{"compound": "diamond cubic Si", "space_group": "Fd-3m", "system": "substitutional C dopant next to a substitutional Te dopant, net spin 1 μB at charge +1 and 0 μB at charge 0", "method": "DD-r2SCAN", "remark": "such values missed their lab check", "vertical emission energy if radiative (electron capture at charge +1) [eV]": 0.51, "vertical photoionization energy (electron release from charge 0) [eV]": 0.74, "vertical emission energy if radiative (hole capture at charge 0) [eV]": 0.41, "vertical photoionization energy (hole release from charge +1) [eV]": 0.64}
{"compound": "monoclinic HfO2", "system": "substitutional C on the O site next to substitutional La on the Hf site, on the O site with 3 Hf neighbours at a mean 2.08 Å, net spin 1 μB at charge +2 and 2 μB at charge +1, in a metastable form at charge +2", "method": "DFT-HSE06", "remark": "it has rearranged away from the named sites; one charge is never the lowest (negative U); such energies were too low in their lab check", "vertical emission energy if radiative (electron capture at charge +2) [eV]": 1.85, "vertical photoionization energy (electron release from charge +1) [eV]": 4.71}
{"compound": "A-type La2O3", "system": "substitutional N on the O site, net spin 0 μB at charge +7 and 1 μB at charge +6, in a metastable form at charge +7", "method": "DD-r2SCAN", "remark": "it has rearranged away from the named sites; a lower electronic state was found; one charge is never the lowest (negative U); an unsure charge correction; such values missed their lab check", "vertical emission energy if radiative (electron capture at charge +7) [eV]": 3.97}
{"compound": "wurtzite GaN", "system": "substitutional Fe on the Ga site next to substitutional In on the Ga site, net spin 5 μB at charge 0 and 4 μB at charge -1, in a metastable form at charge -1", "method": "HISS", "remark": "such values missed their lab check", "vertical emission energy if radiative (electron capture at charge 0) [eV]": 0.66, "vertical photoionization energy (electron release from charge -1) [eV]": 1.89, "vertical emission energy if radiative (hole capture at charge -1) [eV]": 2.17, "vertical photoionization energy (hole release from charge 0) [eV]": 3.40}
{"compound": "monoclinic ZrO2", "space_group": "P21/c", "system": "substitutional Ir on the Zr site, net spin 1 μB at charge 0 and 0 μB at charge -1", "method": "DFT-r2SCAN", "remark": "the host also self-traps holes; such energies were too low in their lab check", "vertical emission energy if radiative (hole capture at charge -1) [eV]": 1.26, "vertical photoionization energy (hole release from charge 0) [eV]": 2.78}
{"compound": "zinc-blende GaAs", "space_group": "F-43m", "system": "interstitial W, net spin 2 μB at charge +2 and 1 μB at charge +1", "method": "DFT-HSE06", "remark": "such energies were too low in their lab check", "vertical emission energy if radiative (electron capture at charge +2) [eV]": 0.70, "vertical photoionization energy (electron release from charge +1) [eV]": 1.05, "vertical emission energy if radiative (hole capture at charge +1) [eV]": 0.30, "vertical photoionization energy (hole release from charge +2) [eV]": 0.65}
{"compound": "zinc-blende GaP", "space_group": "F-43m", "system": "P monovacancy, net spin 0 μB at charge +1 and 1 μB at charge 0", "method": "DFT-r2SCAN", "remark": "one charge is never the lowest (negative U); such energies were too low in their lab check", "vertical emission energy if radiative (electron capture at charge +1) [eV]": 0.47, "vertical photoionization energy (electron release from charge 0) [eV]": 1.29, "vertical emission energy if radiative (hole capture at charge 0) [eV]": 0.56, "vertical photoionization energy (hole release from charge +1) [eV]": 1.38}
{"compound": "C-type Y2O3", "system": "substitutional Si on the Y site, on the Y site with 6 O neighbours at a mean 2.28 Å, net spin 1 μB at charge 0 and 0 μB at charge -1, in a metastable form at charge -1", "method": "DFT-r2SCAN", "remark": "one charge is never the lowest (negative U); a lower electronic state was found; one charge would lose its carrier to a band; the host also self-traps holes; such energies were too low in their lab check", "vertical emission energy if radiative (hole capture at charge -1) [eV]": 4.05}
{"compound": "rutile (TiO2)", "system": "substitutional Ru on the Ti site, net spin 1 μB at charge -1 and 0 μB at charge -2", "method": "DFT-HSE06", "remark": "depends on the cell's size; the host also self-traps holes; such energies were too low in their lab check", "vertical emission energy if radiative (hole capture at charge -2) [eV]": 2.20, "vertical photoionization energy (hole release from charge -1) [eV]": 3.28}
{"compound": "3C-SiC", "system": "substitutional W on the Si site, net spin 0 μB at charge +2 and 1 μB at charge +1", "method": "DFT-HSE06", "remark": "such energies were too low in their lab check", "vertical emission energy if radiative (electron capture at charge +2) [eV]": 0.80, "vertical photoionization energy (electron release from charge +1) [eV]": 1.45, "vertical emission energy if radiative (hole capture at charge +1) [eV]": 0.78, "vertical photoionization energy (hole release from charge +2) [eV]": 1.43}
{"compound": "InGaZnO4 (indium gallium zinc oxide)", "space_group": "P2/m", "system": "substitutional N on the O site next to a Zn monovacancy, with its cations ordered, on the O site with 2 Ga + 2 Zn neighbours at a mean 2.03 Å, net spin 0 μB at charge -1 and 1 μB at charge -2, in a metastable form at charge -1", "method": "DD-r2SCAN", "remark": "one charge is never the lowest (negative U); a lower electronic state was found; such values missed their lab check", "vertical emission energy if radiative (electron capture at charge -1) [eV]": 2.09, "vertical photoionization energy (electron release from charge -2) [eV]": 3.77, "vertical emission energy if radiative (hole capture at charge -2) [eV]": 0.31, "vertical photoionization energy (hole release from charge -1) [eV]": 2.00}
{"compound": "alpha-quartz SiO2", "space_group": "P3221", "system": "substitutional Zr on the Si site next to substitutional Zr on the Si site, net spin 1 μB at charge +1 and 0 μB at charge 0", "method": "DFT-r2SCAN", "remark": "it has rearranged away from the named sites; the pair isn't bound at some charges; such energies were too low in their lab check", "vertical emission energy if radiative (electron capture at charge +1) [eV]": 4.69, "vertical photoionization energy (hole release from charge +1) [eV]": 1.92}
{"compound": "sinoite (Si2N2O)", "system": "substitutional Co on the Si site, net spin 5 μB at charge 0 and 4 μB at charge -1", "method": "DFT-r2SCAN", "remark": "such energies were too low in their lab check", "vertical emission energy if radiative (electron capture at charge 0) [eV]": 3.76, "vertical photoionization energy (electron release from charge -1) [eV]": 5.00, "vertical emission energy if radiative (hole capture at charge -1) [eV]": 0.63, "vertical photoionization energy (hole release from charge 0) [eV]": 1.87}
{"compound": "rutile SnO2", "space_group": "P42/mnm", "system": "substitutional Ir on the Sn site, net spin 2 μB at charge +1 and 1 μB at charge 0", "method": "DD-r2SCAN", "remark": "such values missed their lab check", "vertical emission energy if radiative (electron capture at charge +1) [eV]": 1.08, "vertical photoionization energy (electron release from charge 0) [eV]": 2.51, "vertical emission energy if radiative (hole capture at charge 0) [eV]": 1.47, "vertical photoionization energy (hole release from charge +1) [eV]": 2.91}
{"compound": "MgO (magnesium oxide)", "space_group": "Fm-3m", "system": "substitutional Co on the Mg site, net spin 2 μB at charge +1 and 3 μB at charge 0, in a metastable form at charge +1", "method": "DFT-r2SCAN", "remark": "a lower electronic state was found; such energies were too low in their lab check", "vertical emission energy if radiative (electron capture at charge +1) [eV]": 3.21, "vertical photoionization energy (hole release from charge +1) [eV]": 2.48}
{"compound": "bixbyite In2O3", "space_group": "Ia-3", "system": "N on O's site, net spin 2 μB at charge +3 and 1 μB at charge +2", "method": "HISS", "remark": "the host also self-traps holes; such values missed their lab check", "vertical emission energy if radiative (hole capture at charge +2) [eV]": 0.34, "vertical photoionization energy (hole release from charge +3) [eV]": 3.33}
{"compound": "β-Si3N4", "system": "substitutional Ti on the Si site next to a N monovacancy, on the N site with 3 Si neighbours at a mean 1.73 Å, net spin 0 μB at charge +1 and 1 μB at charge 0", "method": "DD-r2SCAN", "remark": "such values missed their lab check", "vertical emission energy if radiative (electron capture at charge +1) [eV]": 3.82, "vertical photoionization energy (electron release from charge 0) [eV]": 5.47, "vertical emission energy if radiative (hole capture at charge 0) [eV]": 1.48, "vertical photoionization energy (hole release from charge +1) [eV]": 3.13}
{"compound": "ordered Hf0.5Zr0.5O2", "space_group": "Pc", "system": "Hf monovacancy, net spin 0 μB at charge 0 and 1 μB at charge -1", "method": "DFT-r2SCAN", "remark": "the same atoms are lower as another defect; a lower electronic state was found; such energies were too low in their lab check", "vertical emission energy if radiative (electron capture at charge 0) [eV]": 0.09}
{"compound": "cubic Sc2O3", "space_group": "Ia-3", "system": "N on O's site, net spin 1 μB at charge +4 and 2 μB at charge +3, in a metastable form at charge +3", "method": "DFT-r2SCAN", "remark": "it has rearranged away from the named sites; one charge is never the lowest (negative U); a lower electronic state was found; such energies were too low in their lab check", "vertical emission energy if radiative (electron capture at charge +4) [eV]": 0.82, "vertical photoionization energy (electron release from charge +3) [eV]": 2.94, "vertical emission energy if radiative (hole capture at charge +3) [eV]": 1.50, "vertical photoionization energy (hole release from charge +4) [eV]": 3.61}
{"compound": "beta-Ga2O3", "space_group": "C2/m", "system": "Zr on Ga's site next to a vacancy of Ga, on the Ga site with 4 O neighbours at a mean 1.84 Å and the Ga site with 4 O neighbours at a mean 1.84 Å, net spin 2 μB at charge +2 and 1 μB at charge +1", "method": "HISS", "remark": "the same atoms are lower as another defect; one charge is never the lowest (negative U); the pair isn't bound at some charges; the host also self-traps holes; such values missed their lab check", "vertical emission energy if radiative (hole capture at charge +1) [eV]": 0.07, "vertical photoionization energy (hole release from charge +2) [eV]": 4.53}
{"compound": "rutile GeO2", "system": "substitutional Rh on the Ge site, net spin 1 μB at charge 0 and 0 μB at charge -1", "method": "DFT-HSE06", "remark": "such energies were too low in their lab check", "vertical emission energy if radiative (electron capture at charge 0) [eV]": 1.11, "vertical photoionization energy (electron release from charge -1) [eV]": 2.58, "vertical emission energy if radiative (hole capture at charge -1) [eV]": 1.19, "vertical photoionization energy (hole release from charge 0) [eV]": 2.66}
{"compound": "θ-Al2O3", "space_group": "C2/m", "system": "Al monovacancy, on the Al site with 4 O neighbours at a mean 1.77 Å, net spin 2 μB at charge -1 and 1 μB at charge -2, in a metastable form at charge -1", "method": "DD-r2SCAN", "remark": "such values missed their lab check", "vertical emission energy if radiative (electron capture at charge -1) [eV]": 4.17, "vertical photoionization energy (electron release from charge -2) [eV]": 7.48, "vertical emission energy if radiative (hole capture at charge -2) [eV]": 1.17, "vertical photoionization energy (hole release from charge -1) [eV]": 4.48}
{"compound": "ZnTe", "space_group": "F-43m", "system": "interstitial H, net spin 0 μB at charge +1 and 1 μB at charge 0", "method": "DD-r2SCAN", "remark": "one charge is never the lowest (negative U); such values missed their lab check", "vertical emission energy if radiative (electron capture at charge +1) [eV]": 0.12, "vertical photoionization energy (electron release from charge 0) [eV]": 1.61, "vertical emission energy if radiative (hole capture at charge 0) [eV]": 0.88, "vertical photoionization energy (hole release from charge +1) [eV]": 2.37}